Calculated properties

According to r²SCAN+U, SrAu2O4 (I41/a) has a heat of formation of -1.33 eV/atom.
According to r2SCAN meta-GGA, ZrTi2C3 (P-3m1) has a heat of formation of -0.93 eV/atom.
According to HSE06 hybrid DFT, Y15Ag16RhSe32 (P1) has a heat of formation of -1.34 eV/atom.
At the r2SCAN meta-GGA level, Mg2Ga2Se5 (magnesium gallium selenide) (No. 164) shows a heat of formation of -1.04 eV/atom.
According to HSE06+D3, B31AsN32 (No. 44) has a heat of formation of -1.20 eV/atom.
According to r2SCAN meta-GGA, intermetallic MnCo2Ga8 (No. 139) has a heat of formation of -0.17 eV/atom.
According to r²SCAN+rVV10, Cd3As2 (Ia-3) has a heat of formation of -0.14 eV/atom. When Cd3As2 (tetragonal, I41/acd) is measured, the formation enthalpy is -42 kJ/mol.
At the r2SCAN meta-GGA level, Li4Sn3S8 (R-3m) shows a heat of formation of -0.93 eV/atom.